## IrPTe (space group Pbca), (001) slab, thickness t = 18.3 Å
rev-vdW-DF2 results
ionization potential (IP): 5.10 eV